According to HSE06, Hg₃Se₂F₂ in No. 199 has a theoretical E_gap of 2.8 eV.
At the HSE06 level, Rb₂Te in No. 194 shows a theoretical E_gap of 2.2 eV. In experiments on Rb2Te (phase not stated), the band gap is 3.3 eV.
At the r2SCAN level, Mn₃Ga₂Al₂ in No. 12 shows a theoretical E_gap of 0.0 eV.
According to GW (G0W0@r²SCAN), Cd₂Si₂As₃P in No. 5 has a theoretical E_gap of 1.8 eV.
According to HSE06, Cu2ZnSiTe2Se2 in C2 has a theoretical E_gap of 1.4 eV.
At the evGW0 level, NaBiHf2O6 in Imm2 shows a theoretical E_gap of 4.9 eV.
According to r²SCAN+rVV10, CuGa₃As₂Te₂ in No. 115 has a theoretical E_gap of 0.4 eV.
At the r2SCAN level, Ba₄Hf₃O₁₀ in No. 139 shows a theoretical E_gap of 4.2 eV.